Task: estimate the TASK result for Rb₂NaScCl₆ [Fm3̄m] (lattice fixed to that of Rb₂NaAlCl₆).
Answer: E<sub>onset</sub> (α = 10 μm⁻¹) 5.472 eV, optical reflectance for 589 nm light 5.979 %, 589 nm refractive index 1.647, Im(ñ) at 589 nm 0.000, 193 nm refractive index 1.392 and Im(ñ) at 193 nm 0.419

Task: estimate the HSE06 hybrid DFT result for delafossite YCuO<sub>2</sub> [R-3m].
Answer: E<sub>onset</sub> (α = 10 μm⁻¹) 4.145 eV, optical reflectance for 589 nm light 11.21 %, 589 nm refractive index 2.007, Im(ñ) at 589 nm 0.000, 193 nm refractive index 1.644 and Im(ñ) at 193 nm 0.568

Q: What does mTASK give for CaMg2NSb [P4/mmm]?
A: The E<sub>onset</sub> (α = 10 μm⁻¹) is 2.148 eV, the optical reflectance for 589 nm light is 25.98 %, the 589 nm refractive index is 3.005, the Im(ñ) at 589 nm is 0.448, the 193 nm refractive index is 1.638 and the Im(ñ) at 193 nm is 2.246.

Q: What does GW (G0W0@HSE06) give for Mg2AlNbO6 [Fm-3m]?
A: The E<sub>onset</sub> (α = 10 μm⁻¹) is 5.243 eV, the optical reflectance for 589 nm light is 11.59 %, the 589 nm refractive index is 2.032, the Im(ñ) at 589 nm is 0.000, the 193 nm refractive index is 2.696 and the Im(ñ) at 193 nm is 1.701.

Q: What does HSE06 hybrid DFT give for the lithium titanium fluoride Li<sub>2</sub>TiF<sub>6</sub> [Fm-3m]?
A: The E<sub>onset</sub> (α = 10 μm⁻¹) is 7.401 eV, the optical reflectance for 589 nm light is 3.614 %, the 589 nm refractive index is 1.470, the Im(ñ) at 589 nm is 0.000, the 193 nm refractive index is 1.692 and the Im(ñ) at 193 nm is 0.000.

Task: estimate the r2SCAN meta-GGA result for RbNaO [F-43m].
Answer: E<sub>onset</sub> (α = 10 μm⁻¹) 3.141 eV, optical reflectance for 589 nm light 10.88 %, 589 nm refractive index 1.984, Im(ñ) at 589 nm 0.002, 193 nm refractive index 1.819 and Im(ñ) at 193 nm 1.042

Q: What does DFT (PBEsol) give for RbIO<sub>3</sub> [Pmn2<sub>1</sub>] (cell parameters taken from CsIO<sub>3</sub>)?
A: The E<sub>onset</sub> (α = 10 μm⁻¹) is 3.408 eV, the optical reflectance for 589 nm light is 13.15 %, the 589 nm refractive index is 2.138, the Im(ñ) at 589 nm is 0.000, the 193 nm refractive index is 1.685 and the Im(ñ) at 193 nm is 0.815.

Q: What does r2SCAN meta-GGA give for CaBiO<sub>2</sub>I [I4mm]?
A: The E<sub>onset</sub> (α = 10 μm⁻¹) is 3.246 eV, the optical reflectance for 589 nm light is 17.46 %, the 589 nm refractive index is 2.436, the Im(ñ) at 589 nm is 0.000, the 193 nm refractive index is 2.373 and the Im(ñ) at 193 nm is 1.781.

Q: What does HSE06 hybrid DFT give for RbAuO2 [C2/m]?
A: The E<sub>onset</sub> (α = 10 μm⁻¹) is 4.451 eV, the optical reflectance for 589 nm light is 10.87 %, the 589 nm refractive index is 1.983, the Im(ñ) at 589 nm is 0.000, the 193 nm refractive index is 1.912 and the Im(ñ) at 193 nm is 0.824.

Task: estimate the HSE06+D3(BJ) result for 1T-SnSe<sub>2</sub>.
Answer: E<sub>onset</sub> (α = 10 μm⁻¹) 2.100 eV, optical reflectance for 589 nm light 33.93 %, 589 nm refractive index 3.725, Im(ñ) at 589 nm 0.476, 193 nm refractive index 2.210 and Im(ñ) at 193 nm 2.822
Experimentally, it has a refractive index of 2.88 (at 589 nm, least principal value).

Task: estimate the HSEsol result for the lithium rhodium selenide LiRhSe<sub>2</sub> [R-3m].
Answer: E<sub>onset</sub> (α = 10 μm⁻¹) 1.979 eV, optical reflectance for 589 nm light 44.42 %, 589 nm refractive index 4.808, Im(ñ) at 589 nm 0.934, 193 nm refractive index 2.126 and Im(ñ) at 193 nm 0.944

Task: estimate the mBJ result for LiSrAs [P63/mmc].
Answer: E<sub>onset</sub> (α = 10 μm⁻¹) 2.620 eV, optical reflectance for 589 nm light 28.05 %, 589 nm refractive index 3.242, Im(ñ) at 589 nm 0.172, 193 nm refractive index 1.353 and Im(ñ) at 193 nm 2.014

Task: estimate the PBE0-1/3 result for the magnesium mercury oxide Mg<sub>5</sub>HgO<sub>6</sub> [P-6m2] (remark: doubtful: the result may have an error that comes from the set-up or the analysis).
Answer: E<sub>onset</sub> (α = 10 μm⁻¹) 2.494 eV, optical reflectance for 589 nm light 11.10 % and 589 nm refractive index 1.999

Task: estimate the HSE06 hybrid DFT result for the barium hafnium sulfide Ba<sub>2</sub>HfS<sub>4</sub> [I4/mmm].
Answer: E<sub>onset</sub> (α = 10 μm⁻¹) 2.987 eV, optical reflectance for 589 nm light 20.34 %, 589 nm refractive index 2.641, Im(ñ) at 589 nm 0.065, 193 nm refractive index 2.351 and Im(ñ) at 193 nm 1.213

Q: What does r2SCAN meta-GGA give for Na<sub>2</sub>TiTeO<sub>6</sub> [Fm-3m]?
A: The E<sub>onset</sub> (α = 10 μm⁻¹) is 3.544 eV, the optical reflectance for 589 nm light is 14.39 %, the 589 nm refractive index is 2.222, the Im(ñ) at 589 nm is 0.000, the 193 nm refractive index is 1.637 and the Im(ñ) at 193 nm is 0.746.

Q: What does HSE06 hybrid DFT give for B<sub>5</sub>N<sub>3</sub>P<sub>2</sub> [Imm2]?
A: The E<sub>onset</sub> (α = 10 μm⁻¹) is 4.371 eV, the optical reflectance for 589 nm light is 20.51 %, the 589 nm refractive index is 2.656, the Im(ñ) at 589 nm is 0.001, the 193 nm refractive index is 3.445 and the Im(ñ) at 193 nm is 0.972.

Q: What does HSE06 hybrid DFT give for YLiO2 [R-3m]?
A: The E<sub>onset</sub> (α = 10 μm⁻¹) is 5.861 eV, the optical reflectance for 589 nm light is 7.255 %, the 589 nm refractive index is 1.737, the Im(ñ) at 589 nm is 0.000, the 193 nm refractive index is 2.137 and the Im(ñ) at 193 nm is 0.491.

Task: estimate the WC result for the copper aluminum oxide CuAlO<sub>2</sub> [R-3m].
Answer: E<sub>onset</sub> (α = 10 μm⁻¹) 2.633 eV, optical reflectance for 589 nm light 19.79 %, 589 nm refractive index 2.563, Im(ñ) at 589 nm 0.295, 193 nm refractive index 1.875 and Im(ñ) at 193 nm 0.806

Q: What does r2SCAN meta-GGA give for the tin cadmium selenide SnCdSe<sub>2</sub> [Pmmn]?
A: The E<sub>onset</sub> (α = 10 μm⁻¹) is 1.464 eV, the optical reflectance for 589 nm light is 45.04 %, the 589 nm refractive index is 3.960, the 193 nm refractive index is 1.638 and the Im(ñ) at 193 nm is 2.007.

Q: What does r2SCAN meta-GGA give for the yttrium silver fluoride YAgF<sub>4</sub> [P4/mmm] (cell parameters taken from LaAgF<sub>4</sub>)?
A: The E<sub>onset</sub> (α = 10 μm⁻¹) is 5.908 eV, the optical reflectance for 589 nm light is 5.084 %, the 589 nm refractive index is 1.582, the Im(ñ) at 589 nm is 0.000, the 193 nm refractive index is 1.807 and the Im(ñ) at 193 nm is 0.208.

Q: What does r2SCAN meta-GGA give for the rubidium potassium oxide RbKO [F-43m]?
A: The E<sub>onset</sub> (α = 10 μm⁻¹) is 3.327 eV, the optical reflectance for 589 nm light is 10.25 %, the 589 nm refractive index is 1.942, the Im(ñ) at 589 nm is 0.000, the 193 nm refractive index is 1.799 and the Im(ñ) at 193 nm is 0.690.

Task: estimate the DFT (PBEsol) result for Pb<sub>6</sub>SiO<sub>8</sub> [F-43m] (cell parameters taken from Sn<sub>6</sub>SiO<sub>8</sub>).
Answer: E<sub>onset</sub> (α = 10 μm⁻¹) 2.881 eV, optical reflectance for 589 nm light 22.51 %, 589 nm refractive index 2.805, Im(ñ) at 589 nm 0.007, 193 nm refractive index 1.546 and Im(ñ) at 193 nm 1.422

Task: estimate the r2SCAN meta-GGA result for Sr3Sc2O5Te [P4/mmm].
Answer: E<sub>onset</sub> (α = 10 μm⁻¹) 4.144 eV, optical reflectance for 589 nm light 15.35 %, 589 nm refractive index 2.288, Im(ñ) at 589 nm 0.000, 193 nm refractive index 2.405 and Im(ñ) at 193 nm 1.494

Task: estimate the HSEsol result for the sodium mercury telluride Na<sub>2</sub>HgTe<sub>2</sub> [I4/mmm].
Answer: E<sub>onset</sub> (α = 10 μm⁻¹) 3.296 eV, optical reflectance for 589 nm light 18.99 %, 589 nm refractive index 2.542, Im(ñ) at 589 nm 0.070, 193 nm refractive index 1.724 and Im(ñ) at 193 nm 1.607

Q: What does GW (G0W0@PBEsol) give for the lithium mercury telluride Li<sub>2</sub>HgTe<sub>2</sub> [I4/mmm]?
A: The E<sub>onset</sub> (α = 10 μm⁻¹) is 3.150 eV, the optical reflectance for 589 nm light is 21.66 %, the 589 nm refractive index is 2.734, the Im(ñ) at 589 nm is 0.130, the 193 nm refractive index is 1.936 and the Im(ñ) at 193 nm is 2.135.

Task: estimate the vdW-DF2 result for the bismuth niobium oxide BiNbO<sub>4</sub> [C2].
Answer: E<sub>onset</sub> (α = 10 μm⁻¹) 3.671 eV, optical reflectance for 589 nm light 18.68 %, 589 nm refractive index 2.523, Im(ñ) at 589 nm 0.000, 193 nm refractive index 1.996 and Im(ñ) at 193 nm 1.592

Q: What does TASK give for Rb₂NaAsCl₆ [Fm3̄m]?
A: The E<sub>onset</sub> (α = 10 μm⁻¹) is 4.259 eV, the optical reflectance for 589 nm light is 8.228 %, the 589 nm refractive index is 1.804, the Im(ñ) at 589 nm is 0.000, the 193 nm refractive index is 2.470 and the Im(ñ) at 193 nm is 0.482.

Task: estimate the HSE06 hybrid DFT result for the lithium gold oxide LiAuO<sub>2</sub> [C2/m].
Answer: E<sub>onset</sub> (α = 10 μm⁻¹) 3.694 eV, optical reflectance for 589 nm light 15.14 %, 589 nm refractive index 2.274, Im(ñ) at 589 nm 0.000, 193 nm refractive index 1.739 and Im(ñ) at 193 nm 0.979

Task: estimate the HSE06 hybrid DFT result for the lithium strontium lead arsenide Li<sub>2</sub>SrPbAs<sub>2</sub> [P-3m1] (cell parameters taken from Li<sub>2</sub>SrPbSb<sub>2</sub>).
Answer: E<sub>onset</sub> (α = 10 μm⁻¹) 1.431 eV, optical reflectance for 589 nm light 51.79 %, 589 nm refractive index 5.221, Im(ñ) at 589 nm 2.148, 193 nm refractive index 1.228 and Im(ñ) at 193 nm 1.766

Task: estimate the evGW0@r2SCAN result for Na<sub>2</sub>CdOTe [P4/mmm].
Answer: E<sub>onset</sub> (α = 10 μm⁻¹) 2.220 eV, optical reflectance for 589 nm light 22.79 %, 589 nm refractive index 2.753, Im(ñ) at 589 nm 0.422, 193 nm refractive index 2.097 and Im(ñ) at 193 nm 1.635

Q: What does TM give for Be2TeO [Cmmm]?
A: The E<sub>onset</sub> (α = 10 μm⁻¹) is 3.270 eV, the optical reflectance for 589 nm light is 21.42 %, the 589 nm refractive index is 2.722, the Im(ñ) at 589 nm is 0.047, the 193 nm refractive index is 2.353 and the Im(ñ) at 193 nm is 2.037.

Q: What does DFT (PBEsol) give for KYS2 [P-3m1] (on the lattice of KBiS2)?
A: The E<sub>onset</sub> (α = 10 μm⁻¹) is 3.153 eV, the optical reflectance for 589 nm light is 19.15 %, the 589 nm refractive index is 2.556, the Im(ñ) at 589 nm is 0.000, the 193 nm refractive index is 1.880 and the Im(ñ) at 193 nm is 1.673.